[rev-vdW-DF2] Sn2SSe (space group Amm2): cell parameter a = 4.195 Å, unit-cell parameter b = 4.185 Å, unit-cell edge length c = 11.61 Å, calculated density = 5.678 g/cm3, avg. NN distance rNN = 2.670 Å
[DFT (r2SCAN)] AgYK2Br6 (space group Fm-3m, No. 225): cell parameter a = 11.15 Å, calculated density = 3.612 g/cm3, avg. NN distance rNN = 3.007 Å
[DFT (r2SCAN)] tetragonal perovskite barium lead oxide: cell parameter a = 6.022 Å, unit-cell edge length c = 8.726 Å, calculated density = 8.240 g/cm3, avg. NN distance rNN = 2.293 Å; vs experiment: BaPbO3 (perovskite type): density 8.352 g/cm³ (X-ray cell volume)
[PBE+D3(BJ)] TaAlAs2I2 (space group Pm, No. 6), at 1 gigapascals: cell parameter a = 6.057 Å, unit-cell parameter b = 3.692 Å, unit-cell edge length c = 6.651 Å, calculated density = 6.835 g/cm3, avg. NN distance rNN = 2.634 Å, mean distance between the aluminum site and the 3 closest atoms = 2.533 Å
[PBE+D3(BJ)] HfSnS2Se2 (space group P3m1), -2.4% biaxial strain in the (0001) plane: cell parameter a = 3.615 Å, unit-cell edge length c = 12.03 Å, calculated density = 6.334 g/cm3, avg. NN distance rNN = 2.588 Å, min. S–1NN distance = 2.529 Å, largest S–ligand distance in the first coordination shell = 2.570 Å
[DFT (PBE)] WTi4C5 (space group R-3m), +1.2% uniaxial strain along [0001]: cell parameter a = 3.057 Å, unit-cell edge length c = 38.18 Å, calculated density = 7.020 g/cm3, avg. NN distance rNN = 2.167 Å, min. Ti–1NN distance = 2.158 Å, largest Ti–ligand distance in the first coordination shell = 2.191 Å
[DFT (PBEsol)] VHfSe4 (space group Cmmm, No. 65), +2% uniaxial deformation along [100]: cell parameter a = 8.821 Å, unit-cell parameter b = 8.808 Å, unit-cell edge length c = 3.535 Å, calculated density = 6.595 g/cm3, avg. NN distance rNN = 2.497 Å, min. Hf–1NN distance = 2.572 Å
[DFT (PBEsol)] KNbO3 (space group Amm2): cell parameter a = 3.963 Å, unit-cell parameter b = 5.681 Å, unit-cell edge length c = 5.698 Å, calculated density = 4.660 g/cm3, avg. NN distance rNN = 2.078 Å; vs experiment: a = 4.007 Å (perovskite, on the paper's own axes), density 4.59 g/cm³ (298 K)